First-principles data

Compound; Case; Theory; Remark; Result
Ti_3 cluster on the clean TiN(100) surface; most favorable adsorption geometry found, cluster unreacted with the surface; RPBE; "the same calculation in r2SCAN+rVV10 missed its lab check; its magnetic state differs between methods"; "E_b/n relative to isolated adatoms (positive = attractive) 0.93 eV; detachment energy of one atom to an isolated adatom 1.36 eV; E_form per atom (vs. bulk metal) 1.42 eV; E_b = (E_slab + n E_atom − E_cluster/slab)/n 3.39 eV"
Ta_2/hydroxylated α-Al₂O₃(0001) with 15.3 μ-OH per nm²; most favorable adsorption geometry found, cluster unreacted with the surface; HSE06+D3(BJ)//r²SCAN+rVV10; "the same calculation in r2SCAN+rVV10 missed its lab check; rests on an intact structure that is metastable against reacting with the surface"; "E_b/n relative to isolated adatoms (positive = attractive) 1.45 eV; detachment energy of one atom to an isolated adatom 2.89 eV; E_b = (E_slab + n E_atom − E_cluster/slab)/n 3.02 eV"
5-atom Ta cluster adsorbed on Si(111) whose top Si atoms each carry one CH₃; most favorable adsorption geometry found, cluster unreacted with the surface; rev-vdW-DF2; "the same calculation in r2SCAN+rVV10 missed its lab check; may include a change of the surface itself; rests on an intact structure that is metastable against reacting with the surface"; "E_b/n relative to isolated adatoms (positive = attractive) 4.71 eV; detachment energy of one atom to an isolated adatom 6.11 eV"
a 2-atom Ir cluster on α-cristobalite SiO2(101) with 4.9 Cl per nm²; lowest form found, unreacted with the surface; r²SCAN+rVV10; "this method missed its lab check; an atom lies within the surface; rests on an intact structure that is metastable against reacting with the surface"; "E_b/n relative to isolated adatoms (positive = attractive) 1.13 eV; detachment energy of one atom to an isolated adatom 2.26 eV; E_form per atom (vs. bulk metal) 4.85 eV; E_b = (E_slab + n E_atom − E_cluster/slab)/n 2.73 eV"